Calculations on dissociative electron attachment to gas-phase ScBr2(NH2) yielding ScBr(NH2)⁻ + Br with ωB97M-V//ωB97X-D3(BJ) (remark: not checked against measurements) yield a thermochemical threshold energy at 0 K of 3.53 eV.
Calculations on the gas-phase reaction PMeCl2 → PCl2 + Me with a collision-limit estimate on ωB97M-V//PBE0-D3(BJ) (remark: not checked against measurements) yield a log10 of an upper bound on the high-pressure rate constant in s⁻¹ (200 °C) of -14.6, a log10 of an upper bound on the high-pressure rate constant in s⁻¹ (300 °C) of -8.9 and a log10 of an upper bound on the high-pressure rate constant in s⁻¹ (400 °C) of -4.9.
With DFT-r2SCAN, we obtain for an O atom (bonded to 1 In and 2 Ga; 3.04 Å from the defect) at interstitial H (charge -1; as H on metal; nearest metals Zn at 1.6 Å, In at 2.1 Å, Ga at 2.4 Å, Ga at 3.1 Å and Ga at 3.2 Å) in amorphous InGaZnO_x (In/Ga/Zn molar ratio 1/3/2) (remark: such values missed their lab check; a learned potential made the glass; usually not the lowest form at this charge; includes a lasting rearrangement of the glass) a quadrupole coupling C_Q of ¹⁷O of 5.38 MHz and a field-gradient asymmetry η of 0.51.
Calculations on the decomposition of surface-bound NCCN to 2 surface-bound CN fragments on the Rh(211) facet with rev-vdW-DF2 (remark: not checked against measurements) yield a reaction energy (each species adsorbed separately) of -1.85 eV.
With transition-state theory on r2SCAN+rVV10, we obtain for H2O adsorbed on a full inhibitor layer of HCOOH (bound by HCOOH + OH* → CHO2* + H2O; 4.1 per nm²) on amorphous SiO2 with 4.1 OH/nm² (in-plane cell area 1.45 nm², pressure of the gas 10 Pa) (remark: this method missed its lab check on layers' densities and losses; one patch of a glass that a learned potential made; the reference surface relaxed to a lower form; the slab has a lower form) a log10 of the equilibrium fractional coverage by the intact molecule, ignoring reactions (250 °C) of -6.0.
With rev-vdW-DF2, we obtain for the reaction CH2NH2* → CH2* + NH2* on Ru/Si-terminated CsCl-type RuSi(110) (remark: not checked against measurements) a reaction energy (each species adsorbed separately) of 0.33 eV.
Calculations on an In atom (bonded to 6 O at 2.05 to 2.31 Å) in amorphous In2O3 (a-In2O3) (pristine, quenched model 4) with HSE06 on r2SCAN geometries (remark: such values missed their lab check, which had only other elements; a learned potential made the glass) yield a quadrupole coupling C_Q of ¹¹⁵In of -180 MHz.
With G0W0@r2SCAN + r2SCAN relaxation energies, we obtain for a Bi atom occupying a Ga lattice site in CuAu-ordered Ga0.5Al0.5As in P-4m2, tetragonal (ordered phase of the alloy) (remark: spin-orbit coupling matters here, and is left out; not converged with the cell's size; not checked against measurements) a transition level above valence band (+1/0) of 0.93 eV.
With DD-r2SCAN, we obtain for a S atom occupying an O lattice site in monoclinic hafnia (O sublattice position coordinated by 3 Hf atoms, mean separation 2.08 Å, total spin magnetization 0 μB (charge state +8), 1 μB (charge state +7)) (remark: it has rearranged away from the named sites; the same atoms are lower as another defect; one charge is never the lowest (negative U); an unsure charge correction; the carrier changes its orbital on the way; one vibration describes it poorly; from an extrapolated curve; such barriers missed their lab check, and real ones can be far lower) a classical capture barrier from the configuration-coordinate curves (electron capture at charge +8) of 0.03 eV.
With rev-vdW-DF2, we obtain for BH2OC(CH3)(CHC(CH3)(O)) on the (10-15) surface of ruthenium a shortest bond from adsorbate B to surface Ru of 2.29 Å, a shortest bond from adsorbate H to surface Ru of 1.71 Å, a shortest bond from adsorbate C to surface Ru of 2.19 Å, a shortest bond from adsorbate O to surface Ru of 1.97 Å, a longest B-H bond length within the adsorbate of 1.41 Å and a B-O bond length within the adsorbate of 1.42 Å.
With r2SCAN+rVV10, we obtain for an inhibitor layer of butylphosphonic acid (bound by BuPO3H2 + OH* → PC4H10O3* + H2O) on amorphous MoO3 with an OH density of 4.1 nm⁻², as a model of native Mo oxide (1.46 nm² surface unit cell, packing density 0.7 molecules/nm²) (remark: one patch of a glass that a learned potential made; sensitive to the site; some protons have moved) a highest occupied level of the slab (relative to vacuum) of -7.58 eV and a lowest unoccupied level of the slab (relative to vacuum) of -5.21 eV.
With ωB97X-D3(BJ), we obtain for gaseous HfF4(py) (name: tetrafluoro(pyridine)hafnium) a shortest Hf-F distance (center to ligand) of 1.921 Å, a longest Hf-F distance (center to ligand) of 1.932 Å, a Hf-N distance of 2.404 Å, a smallest F-Hf-F angle of 98 degrees, a largest F-Hf-F angle of 122 degrees and a smallest F-Hf-N angle of 81 degrees.